Computed values

HSE06 predicts that Zn₆HgMgSeSTe₆ [Cm, No. 8] has a formation energy referenced to the Cm phases of Mg₂Zn₆SeSTe₆ and Hg₂Zn₆SeSTe₆ of -2.429 meV/atom.
LDA predicts that a neutral Ge monovacancy (site 2 of 2) in LaGe₂NbO₈ [I-4, No. 82] (supercell of 60 atoms) has a net μ_spin per cell of 1.903 μ_B and a largest local magnetic moment (spin contribution) of 0.355 μ_B.
HSE06 gives a neutral Pb monovacancy in SnPbLa₂O₆ [R3, No. 146] (supercell of 40 atoms) (remark: doubtful) a computed widest gap in the density of states around E_F of 1.920 eV.
SCAN+rVV10 gives substitutional As on the Cu site in copper(I) dicyanamide [Cmcm, No. 63] (1/6 substitution) a net μ_spin per cell of 2 μ_B and a largest local magnetic moment (spin contribution) of 0.652 μ_B.
HISS gives a sheet of Mn2NiO8 [P-3] (3 layers) an ionization energy of 9.4 eV.
PBEsol+DMFT gives Sr2CuFeO3S [P4/nmm] a maximum long-time d-shell magnetic moment in the paramagnetic phase of 4.646 μ_B and a highest instantaneous on-site magnetic moment of the d electrons of 4.679 μ_B.
PBEsol gives the neutral O self-interstitial in UBaSi₂O₈ [Cmcm, No. 63] (supercell of 24 atoms) a maximum host-atom displacement Δr_max of 0.230 angstrom.
r2SCAN+rVV10 predicts that substitutional Au on the Mo site in epsilon-molybdenum(VI) oxide (1/8 substitution) has a computed widest gap in the density of states around E_F of 0.943 eV and a computed ε(lowest unoccupied) − ε(highest occupied) of 0.943 eV. In experiments on undoped MoO3 (Pnma), the band gap is 2.9 eV.